Computed values

With HSE06 on r2SCAN geometries, we obtain for an In atom (neighbours O at 2.15, 2.21, 2.22 and 2.25 Å; H at 2.09 Å; nearest metal Zn at 2.97 Å; 1.85 Å from the defect) with the most spin in its sphere at an O vacancy holding one H (charge 0; as H on metal; the missing O was bonded to 1 In, 1 Ga and 1 Zn; nearest metals In at 1.9 Å, Zn at 2.0 Å, Ga at 2.3 Å, In at 2.8 Å and In at 3.5 Å) in amorphous InGaZnO4 (remark: a learned potential made the glass; it may ionize in a larger cell; this form is never the stable one in HSE06) a spin-up minus spin-down s-electron count in the atomic PAW sphere of 0.128 electrons, a p spin population ρ_p inside the atom's PAW sphere of 0.051 electrons and a d contribution to the atomic spin moment inside the PAW sphere of 0.007 electrons.